Ga2Te5 (space group #87) by PBE -> lowest zone-center optical phonon frequency (negative if imaginary) 58.80 cm^-1, average ε∞ 13.85, zero-frequency electronic refractive index (directional average) 3.721
MgZnSiGeO6 (space group R3), +0.5% uniaxial strain along [0001] by PBE -> lattice constant a 4.908 Å, lattice parameter c 13.96 Å, D_calc 4.897 g/cc, mean nearest-neighbor separation 1.866 Å, minimum first-shell distance around Ge 1.880 Å, maximum first-shell Ge–neighbour separation r_max 1.972 Å
Zr2Ge2TeO (space group #99) by MACE-MPA-0 (machine-learned potential) -> volume per atom 19 Å^3/atom
HfTiS4 (space group #164), uniaxial strain ∥ [0001]: +1.2% by r2SCAN+rVV10 -> lowest zone-center optical phonon frequency (negative if imaginary) 29.22 cm^-1